Computed values

Calculations on interstitial O in non-crystalline In-Ga oxide of metal ratio In:Ga = 2:1 (site-averaged) with HSE06 (relaxed in HSE06) + transition-state theory with r2SCAN prefactors (remark: a learned potential made the glass; not checked against measurements; it may sooner change its charge at most sites; a lower hop is often missed) yield a log10 of the lowest-barrier hop rate per second, charge 0, O-O bond passing to another pair of O, at 100 °C of -5.3, a log10 of the lowest-barrier hop rate per second, charge 0, O-O bond passing to another pair of O, at 250 °C of 0.0 and a log10 of the lowest-barrier hop rate per second, charge 0, O-O bond passing to another pair of O, at 400 °C of 2.9.

With HSE06 (relaxed in HSE06) + transition-state theory with r2SCAN prefactors, we obtain for a V_O filled by one H in amorphous In-Y-O, In:Y = 5:1 (site-averaged) (remark: a learned potential made the glass; not checked against measurements; in r2SCAN it would probably ionise first at some sites) a common logarithm of the jump frequency in s⁻¹, lowest-barrier step from H on a metal to a hydroxyl group, charge +1, 100 °C of -1.4, a common logarithm of the jump frequency in s⁻¹, lowest-barrier step from H on a metal to a hydroxyl group, charge +1, 250 °C of 2.8 and a common logarithm of the jump frequency in s⁻¹, lowest-barrier step from H on a metal to a hydroxyl group, charge +1, 400 °C of 5.1.

Calculations on a V_O filled by one H in amorphous In-Mg-O, In:Mg = 5:1 (site-averaged) with r2SCAN + transition-state theory (remark: a learned potential made the glass; not checked against measurements; in r2SCAN it would probably ionise first at some sites) yield a log₁₀ Γ (Γ in s⁻¹), minimum-barrier H hop between metal sites, charge +1, T = 100 °C of -4.1, a log₁₀ Γ (Γ in s⁻¹), minimum-barrier H hop between metal sites, charge +1, T = 250 °C of 0.8 and a log₁₀ Γ (Γ in s⁻¹), minimum-barrier H hop between metal sites, charge +1, T = 400 °C of 3.4.

Calculations on interstitial F in non-crystalline Ga-Zn oxide of metal ratio Ga:Zn = 1:2 (site-averaged) with HSE06 + transition-state theory with r2SCAN prefactors (remark: a learned potential made the glass; not checked against measurements; a lower hop is often missed; one hop doesn't show how mobile it is) yield a decimal logarithm of the per-second rate for F hopping to another site over the lowest barrier, charge -1, at 100 °C of 1.5, a decimal logarithm of the per-second rate for F hopping to another site over the lowest barrier, charge -1, at 250 °C of 4.8 and a decimal logarithm of the per-second rate for F hopping to another site over the lowest barrier, charge -1, at 400 °C of 6.6.

Calculations on interstitial O in non-crystalline Ga-Zn oxide of metal ratio Ga:Zn = 5:1 (site-averaged) with HSE06 + transition-state theory with r2SCAN prefactors (remark: a learned potential made the glass; not checked against measurements; it may sooner change its charge at most sites; a lower hop is often missed) yield a log10 of the lowest-barrier hop rate per second, charge 0, O-O bond passing to another pair of O, at 100 °C of -5.7, a log10 of the lowest-barrier hop rate per second, charge 0, O-O bond passing to another pair of O, at 250 °C of -0.3 and a log10 of the lowest-barrier hop rate per second, charge 0, O-O bond passing to another pair of O, at 400 °C of 2.7.

With r2SCAN + transition-state theory, we obtain for V_O containing one H in amorphous In_1Ga_1Mg_1O_x (site-averaged) (remark: a learned potential made the glass; not checked against measurements) a common logarithm of the jump frequency in s⁻¹, lowest-barrier step from H on a metal to a hydroxyl group, charge +1, 100 °C of -0.1, a common logarithm of the jump frequency in s⁻¹, lowest-barrier step from H on a metal to a hydroxyl group, charge +1, 250 °C of 3.7 and a common logarithm of the jump frequency in s⁻¹, lowest-barrier step from H on a metal to a hydroxyl group, charge +1, 400 °C of 5.9.

With DD-PBE0 + transition-state theory with r2SCAN prefactors, we obtain for hydrogen interstitial (H_i) in amorphous In₂O₃ (site-averaged) (remark: a learned potential made the glass; not checked against measurements; in r2SCAN it would probably ionise first at some sites; a larger cell would probably lower r2SCAN's barrier at some sites) a log₁₀ Γ (Γ in s⁻¹), minimum-barrier H hop between metal sites, charge -1, T = 100 °C of 3.4, a log₁₀ Γ (Γ in s⁻¹), minimum-barrier H hop between metal sites, charge -1, T = 250 °C of 6.2 and a log₁₀ Γ (Γ in s⁻¹), minimum-barrier H hop between metal sites, charge -1, T = 400 °C of 7.7.

Calculations on interstitial H in amorphous In-Ga-Zn oxide (In:Ga:Zn = 5:1:3) (mean over sites) with DD-PBE0 + transition-state theory with r2SCAN prefactors (remark: a learned potential made the glass; not checked against measurements; leaves out hops that are too fast for the theory, which lowers the mean) yield a log10 of the intersite proton jump rate in Hz at 400 °C, lowest-barrier hop between O sites, charge state +1 of 7.8.

Calculations on O_i defect in amorphous In-Ga-Zn oxide, cation ratio In:Ga:Zn = 1:3:6 (site-averaged) with HISS + transition-state theory with r2SCAN prefactors (remark: a learned potential made the glass; not checked against measurements; it may sooner change its charge at most sites; a lower hop is often missed) yield a log10 of the lowest-barrier hop rate per second, charge 0, O-O bond passing to another pair of O, at 100 °C of -11.2, a log10 of the lowest-barrier hop rate per second, charge 0, O-O bond passing to another pair of O, at 250 °C of -4.3 and a log10 of the lowest-barrier hop rate per second, charge 0, O-O bond passing to another pair of O, at 400 °C of -0.4.

Calculations on interstitial H in non-crystalline Sn-Zn oxide of metal ratio Sn:Zn = 2:1 (site-averaged) with HISS + transition-state theory with r2SCAN prefactors (remark: a learned potential made the glass; not checked against measurements; in r2SCAN it would probably ionise first at most sites; a larger cell would probably lower r2SCAN's barrier at some sites) yield a log₁₀ Γ (Γ in s⁻¹), minimum-barrier H hop between metal sites, charge -1, T = 100 °C of 1.2, a log₁₀ Γ (Γ in s⁻¹), minimum-barrier H hop between metal sites, charge -1, T = 250 °C of 4.6 and a log₁₀ Γ (Γ in s⁻¹), minimum-barrier H hop between metal sites, charge -1, T = 400 °C of 6.5.

With HISS + transition-state theory with r2SCAN prefactors, we obtain for chlorine interstitial (Cl_i) in amorphous InGaZnO₄ (site-averaged) (remark: a learned potential made the glass; not checked against measurements; a lower hop is often missed; one hop doesn't show how mobile it is) a decimal logarithm of the per-second rate for Cl hopping to another site over the lowest barrier, charge -1, at 100 °C of -4.5, a decimal logarithm of the per-second rate for Cl hopping to another site over the lowest barrier, charge -1, at 250 °C of 0.5 and a decimal logarithm of the per-second rate for Cl hopping to another site over the lowest barrier, charge -1, at 400 °C of 3.2.

Calculations on substitutional F on the O site in amorphous Ga-Zn-O (Ga:Zn = 2:1) (site-averaged) with r2SCAN + transition-state theory (remark: a learned potential made the glass; not checked against measurements; a lower hop is often missed; one hop doesn't show how mobile it is) yield a decimal logarithm of the per-second rate for F hopping to another site over the lowest barrier, charge +1, at 100 °C of -7.7, a decimal logarithm of the per-second rate for F hopping to another site over the lowest barrier, charge +1, at 250 °C of -1.7 and a decimal logarithm of the per-second rate for F hopping to another site over the lowest barrier, charge +1, at 400 °C of 1.5.

Calculations on interstitial H in non-crystalline In-Ga oxide of metal ratio In:Ga = 1:2 (site-averaged) with r2SCAN + transition-state theory (remark: a learned potential made the glass; not checked against measurements; leaves out hops that are too fast for the theory, which lowers the mean) yield a log10 of the intersite proton jump rate in Hz at 250 °C, lowest-barrier hop between O sites, charge state +1 of 6.3 and a log10 of the intersite proton jump rate in Hz at 400 °C, lowest-barrier hop between O sites, charge state +1 of 7.8.

With r2SCAN + transition-state theory, we obtain for V_O containing one H in amorphous In_1Sn_1Zn_1O_x (site-averaged) (remark: a learned potential made the glass; not checked against measurements; in r2SCAN it would probably ionise first at some sites) a log₁₀ Γ (Γ in s⁻¹), minimum-barrier H hop between metal sites, charge +1, T = 100 °C of -13.6, a log₁₀ Γ (Γ in s⁻¹), minimum-barrier H hop between metal sites, charge +1, T = 250 °C of -5.8 and a log₁₀ Γ (Γ in s⁻¹), minimum-barrier H hop between metal sites, charge +1, T = 400 °C of -1.5.

With HSE06 (relaxed in HSE06) + transition-state theory with r2SCAN prefactors, we obtain for an O vacancy holding one H in amorphous In-Ga-Sn-Zn oxide (In:Ga:Sn:Zn = 2:1:1:2) (mean over sites) (remark: a learned potential made the glass; not checked against measurements; in r2SCAN it would probably ionise first at some sites) a common logarithm of the jump frequency in s⁻¹, lowest-barrier step from H on a metal to a hydroxyl group, charge +1, 100 °C of -3.4, a common logarithm of the jump frequency in s⁻¹, lowest-barrier step from H on a metal to a hydroxyl group, charge +1, 250 °C of 1.3 and a common logarithm of the jump frequency in s⁻¹, lowest-barrier step from H on a metal to a hydroxyl group, charge +1, 400 °C of 3.9.

Calculations on Cl_O in amorphous In-Ga-Zn-O (In:Ga:Zn = 3:1:1) (site-averaged) with DD-PBE0 + transition-state theory with r2SCAN prefactors (remark: a learned potential made the glass; not checked against measurements; a lower hop is often missed; one hop doesn't show how mobile it is) yield a decimal logarithm of the per-second rate for Cl hopping to another site over the lowest barrier, charge +1, at 100 °C of -11.1, a decimal logarithm of the per-second rate for Cl hopping to another site over the lowest barrier, charge +1, at 250 °C of -4.2 and a decimal logarithm of the per-second rate for Cl hopping to another site over the lowest barrier, charge +1, at 400 °C of -0.4.

With HSE06 + transition-state theory with r2SCAN prefactors, we obtain for oxygen vacancy in amorphous indium–gallium–zinc oxide (In:Ga:Zn atomic ratio 1:2:1) (site-averaged) (remark: a learned potential made the glass; not checked against measurements) an order of magnitude (log10) of the per-second rate of the vacancy's lowest-barrier move at 100 °C, charge state +2 of 4.8.

Calculations on interstitial Cl in amorphous In-Ga oxide (In:Ga = 1:1) (mean over sites) with DD-PBE0 + transition-state theory with r2SCAN prefactors (remark: a learned potential made the glass; not checked against measurements; a lower hop is often missed; one hop doesn't show how mobile it is) yield a decimal logarithm of the per-second rate for Cl hopping to another site over the lowest barrier, charge -1, at 100 °C of -5.8, a decimal logarithm of the per-second rate for Cl hopping to another site over the lowest barrier, charge -1, at 250 °C of -0.4 and a decimal logarithm of the per-second rate for Cl hopping to another site over the lowest barrier, charge -1, at 400 °C of 2.6.

With HSE06 (relaxed in HSE06) + transition-state theory with r2SCAN prefactors, we obtain for a molecule of O₂ occupying an interstice in an amorphous oxide of Ga and Zn in the atomic ratio 1:1 (mean across sites adjacent to voids) (remark: a learned potential made the glass; not checked against measurements; it may sooner change its charge at most sites; a lower hop is often missed; one hop doesn't show how mobile it is) a lg of the lowest-barrier O₂ hop rate in s⁻¹ at 100 °C and charge 0 of -5.1, a lg of the lowest-barrier O₂ hop rate in s⁻¹ at 250 °C and charge 0 of -0.2 and a lg of the lowest-barrier O₂ hop rate in s⁻¹ at 400 °C and charge 0 of 2.6.

With HISS + transition-state theory with r2SCAN prefactors, we obtain for oxygen vacancy in amorphous Ga–Zn–O (Ga:Zn = 1:5) (site-averaged) (remark: a learned potential made the glass; not checked against measurements; in r2SCAN it would probably ionise first at most sites; a larger cell would probably lower r2SCAN's barrier at most sites) an order of magnitude (log10) of the per-second rate of the vacancy's lowest-barrier move at 100 °C, charge state 0 of -12.2 and an order of magnitude (log10) of the per-second rate of the vacancy's lowest-barrier move at 400 °C, charge state 0 of -0.6.

With HISS + transition-state theory with r2SCAN prefactors, we obtain for a V_O filled by one H in amorphous In-Ga-O, In:Ga = 1:5 (site-averaged) (remark: a learned potential made the glass; not checked against measurements) a common logarithm of the jump frequency in s⁻¹, lowest-barrier step from H on a metal to a hydroxyl group, charge +1, 250 °C of -0.9.